According to LDA, ordered CaZr0.5Ti0.5O3 (Fm-3m, #225) (remark: doubtful: it includes the strain energy of another functional's geometry) has a formation enthalpy of -3.45 eV/atom.